Computed values

Q: What does PBEsol give for MgRuIn2 in Cmcm?
A: The elastic Debye temperature is 281.8 K.

Q: What does r2SCAN give for an ultrathin sheet of GeS (remark: doubtful)?
A: The electron affinity is 3.92 eV.